First-principles data

| compound | space group | functional | bulk modulus [GPa] |
|---|---|---|---|
| monoclinic Li2HgSiSSe3 | Cm, #8 | PET-MAD-S 1.6 (machine-learned potential) | 38 |
| NbRuNiCu | Pmmm | MACE-MPA-0 (machine-learned potential) | 233 |
| Li4NiZn3 | P4/mmm | DFT-PBEsol | 43 |
| orthorhombic Lu2NiZnSi2 | Pmm2, #25 | PET-OMat-S (machine-learned potential) | 88 |
| CoNi5 | Cmmm | EAM (force field) | 180 |
| rhombohedral Cu2InN | R-3m, #166 | SevenNet-l3i5 (machine-learned potential) | 99 |
| monoclinic Li4Ag4Se3S | Cm, #8 | DFT-PBEsol | 46 |
| cubic Zn2Si | Fm-3m, #225 | DFT (LDA) | 89 |
| monoclinic Sn2Cd2SeTe3 | Pm, #6 | SevenNet-0 (machine-learned potential) | 25 |
| trigonal Zn3SeTe2 | P3m1, #156 | Stillinger-Weber (force field) | 69 |
| monoclinic CaO4 | P2/m, #10 | rVV10 | 50 |
| monoclinic Mg2CdC3N6 | C2/m, #12 | PET-OMAD-S (machine-learned potential) | 98 |
| SrLaNi2Sb2 | P-3m1 | DFT-PBEsol | 74 |
| tetragonal SiS2 | I-42d | DFT-PBEsol | 27 |
| monoclinic ordered Ba0.5Ca0.5N2 | C2, #5 | DFT-PBEsol | 61 |
| ZrVBi | I4/mmm | DFT-PBEsol | 85 |
| trigonal Cs3FCl2 | P-3m1, #164 | SevenNet-0 (machine-learned potential) | 15 |
| tetragonal TiNbCo6 | P4/mmm, #123 | SevenNet-0 (machine-learned potential) | 194 |
| tetragonal Sc4AgZn | P4/mmm, #123 | MACE-MPA-0 (machine-learned potential) | 53 |
| CuGaSn | F-43m | PET-OMAD-S (machine-learned potential) | 73 |
| trigonal Zr2TiOs3 | P-3m1, #164 | PET-OMAD-S (machine-learned potential) | 214 |
| tetragonal LiBaOH | P4/nmm, #129 | DFT-PBEsol | 57 |
| cubic Mo6RuAg | Pm-3, #200 | DFT-PBEsol | 263 |
| monoclinic CaThI4Br2 | C2, #5 | rVV10 | 16 |
| LaAuOS | Cmme | DFT (LDA) | 94 |
| orthorhombic Y4Bi3Sb | Cmmm, #65 | DFT-HSE06 | 60 |
| trigonal NaGaS2 | P-3m1, #164 | DFT-PBEsol | 60 |
| orthorhombic In3PAs2 | Imm2, #44 | PET-MAD-S 1.6 (machine-learned potential) | 59 |
| HfTaC2 | P4/mmm | PET-OMAD-S (machine-learned potential) | 268 |
| tetragonal B3N2P | I-4m2, #119 | GAM | 253 |
| YScB4 | Immm | DFT-PBEsol | 184 |
| trigonal ordered InP0.25Sb0.75 | P3m1, #156 | DFT-PBEsol | 46 |